Computed values

Within DFT-r2SCAN, Al6 Hf1 Ni6 Ta5 (space group Cm, no. 8) is found to have a formation energy of -0.5 eV per atom.